| Compound | Space group | Case | Theory | Remark | Result |
|---|---|---|---|---|---|
| amorphous InGaZnO4 generated with a cooling rate of 270 K/ps | - | Zn atom (bonded to 5 O; 2.81 Å from the defect) at interstitial H (charge +1; as a hydroxyl; nearest metals Zn at 2.4 Å, Zn at 2.5 Å, Ga at 2.6 Å, In at 2.8 Å and Zn at 2.8 Å) | HSE06 on r2SCAN geometries | such values missed their lab check; a learned potential made the glass; includes a lasting rearrangement of the glass | ⁶⁷Zn quadrupole coupling constant (C_Q) 13.7 MHz |
| H_i defect in amorphous In-Ga oxide, cation ratio In:Ga = 1:2 | - | average of 3 sites where the hydroxyl oxygen has 1 In and 2 Ga neighbors | hybrid DFT (HSE06) | a learned potential made the glass; not checked against measurements | Em,min for one proton hop to another O, q = +1 0.54 eV |
| 180° domain wall on the (10-10) plane in wurtzite Al0.667Sc0.167Ga0.167N | - | IDB* zigzag inversion boundary, a single random decoration of 216 lattice sites | HSE06 on r2SCAN+rVV10 geometries | not checked against measurements | domain wall energy 203 mJ/m²; average activation energy per unit wall area for moving a flat domain wall by one step 449 mJ/m² |
| the aqueous cleavage of the Si-H bond of SiH(SiH3)2-H (a cluster model of silicon) by HF2⁻ | - | 2 further explicit waters, etchant at 1 mol/L, associative path | ωB97M-V/SMD//B3LYP-D4 | this method missed its lab check | E_elec(RC) rel. to isolated reactants -16.8 kJ mol⁻¹; ΔE_elec of TS1 (Si-F formation) vs. separated reactants 20.1 kJ mol⁻¹; electronic energy of INT (adduct) relative to infinitely separated reactants 14.1 kJ mol⁻¹; electronic energy of transition state 2, where the silicon–hydrogen bond breaks and hydrogen is transferred, relative to infinitely separated reactants 30.0 kJ mol⁻¹; Eel(product complex) − Eel(separated reactants) -76.5 kJ mol⁻¹ |
| freestanding (-111)-oriented monoclinic Hf0.5Zr0.5O2 (P21/c) thin film with a thickness of 6 cation layers | - | Hf and Zr in alternate planes, bare, doped with 2 Y for Hf and 1 O vacancy per 44 Å² cell, dopants in the second cation layer | LDA on r2SCAN+rVV10 geometries | not checked against measurements; includes a move of the O vacancy to the surface | solution energy with chemical potentials set by bixbyite-type Y2O3 and m-HfO2 0.081 eV per Y; E_vac offset change vs. undoped film (dopant-side face − far face) -0.71 eV |
| amorphous Si3N4 surface with 4.3 NH2 nm⁻² and 4.3 NH nm⁻² | - | bis(dimethylamino)dimethylsilane adsorbed, 1.16 nm² periodic slab model | optB88-vdW//r2SCAN+rVV10 | not checked against measurements; one patch of a glass that a learned potential made; the slab has a lower form | ΔE_ads for the molecularly adsorbed state (negative = stable) -0.92 eV |
| rhodium metal (Rh) | Fm-3m, #225 | N interstitial, P_NH3 = P_H2 = 1 bar, solid solution only, compounds not considered | PBEsol on rescaled r2SCAN geometries | the same calculation in r2SCAN missed its lab check on heats of solution | log10 of the nitrogen solubility (atoms per host atom) at 100 °C -31.7; log10 of the nitrogen solubility (atoms per host atom) at 400 °C -17.0; log10 of the nitrogen solubility (atoms per host atom) at 800 °C -9.9 |
| rock salt AlN with Sc on 41.7% of the cation sites | - | stress-free, one quasi-random Al28Sc20N48 cell | HSE06 on r2SCAN+rVV10 geometries | this method missed its lab check | calculated bandgap (counting any defect levels) 2.21 eV |
| niobium disilicide (NbSi2) | P6222, #180 | - | PBEsol on rescaled r2SCAN geometries | not checked against measurements | bulk ballistic conductance per unit area along [1-210] at room temperature 0.360 ×10¹⁵ S/m² |
| isolated neutral Cu–Nb atom pair | - | lowest unrestricted SCF solution located | scalar-relativistic r2SCAN | - | number of unpaired electrons (nα − nβ) at r = 1.3 Å 4; number of unpaired electrons (nα − nβ) at r = 1.4 Å 4; number of unpaired electrons (nα − nβ) at r = 1.5 Å 4; number of unpaired electrons (nα − nβ) at r = 1.6 Å 4; number of unpaired electrons (nα − nβ) at r = 1.8 Å 4; number of unpaired electrons (nα − nβ) at r = 2 Å 4 |
| indium antimonide-I | - | As-on-In substitution, Δμi = 0 for all elements, relative to the elemental phases | rev-vdW-DF2 with HSE06 band edges | an unsure finite-size correction; a lower state may be missing; not checked against measurements | formation energy ΔEf with the Fermi level at the center of the bandgap 1.12 eV; lowest-formation-energy charge state at midgap 1 e |
| gas-phase reaction Ge(SiMe3)Cl3 → GeCl3 + SiMe3 | - | - | ωB97M-V//PBE0-D3(BJ) | - | bond dissociation enthalpy (BDE) at 298 K 332.4 kJ mol⁻¹; Gibbs free energy change of the reaction at 298 K and 1 bar 278 kJ mol⁻¹; Gibbs free energy change of the reaction at 500 K and 1 bar 238 kJ mol⁻¹; Gibbs free energy change of the reaction at 700 K and 1 bar 199 kJ mol⁻¹ |
| silicon-rich hydrogenated amorphous silicon nitride (SiN:H) with 13% H (modelled as Si52N56H16) | - | reaction Si-N + H2O → Si-OH + H-N of one molecule with one Si-N bond, at one 1.75 Å bond picked as typical, with the attacked Si bonded to 1 H and 3 N, and the leaving N to 3 Si at angles of 108° and 125° to the bond | r2SCAN on r2SCAN+rVV10 geometries | the same calculation in r2SCAN+rVV10 missed its lab check on reaction energies; the glass is a bond-switching model; the attacked bond doesn't fully break | energy change on reaction, starting from the free gas and the gas-free glass (negative when favoured) 1.15 eV |
| gaseous ReO3(OH)⁻ | - | doublet, anion of: hydroxotrioxorhenium | ωB97X-D3(BJ) | - | minimum Re–O distance between central atom and ligand 1.723 Å; longest center-to-ligand Re–O distance 1.942 Å; minimum O-Re-O angle 88 degrees; largest O–Re–O bond angle 116 degrees |
| bare TiN(100) surface | - | reaction [C4H9S]* + Mo(NMe2)4 → NMe2* + [C4H9S]Mo(NMe2)3 (Mo(NMe2)4 = tetrakis(dimethylamido)molybdenum) at a full inhibitor layer of butanethiol (bound by BuSH → C4H9S* + ½ H2; 5.6 per nm²), less one molecule per cell,, surface cell area 1.78 nm², p = 10 Pa | transition-state theory on rev-vdW-DF2//r2SCAN+rVV10 | not checked against measurements; from a constrained structure, not a true saddle; its electronic state is in doubt; the reference layer relaxed to a lower form; with estimated vibrations | Arrhenius activation energy Ea with the adsorbed state as initial state, T = 250 °C 4.09 eV; log10 of the first-order rate constant for reaction of the adsorbed species, in s⁻¹, at 250 °C -31.4; log10 of the reaction probability per surface collision at 250 °C -44.8 |
| hydroxylated α-Al2O3(0001) surface with 15.3 bridging OH groups per nm² | - | surface O atom (bonded to 2 Al, and to Al of the adsorbate; accepting an H bond from O; level with the adsorbate-free surface's top heavy atom) beside the adsorbed product of the step O-H* + AlMe3 → O-AlMe2* + CH4, surface concentration Γ = 0.73 nm⁻² | PBEsol ΔSCF on r2SCAN+rVV10 geometries | its lab check passed, but had no case like this; the product may have lower forms | O 1s XPS binding energy referred to the vacuum level of the surface before adsorption and calibrated to a single measured peak 533.90 eV; O 1s relative binding energy (substrate line set to zero) -0.44 eV |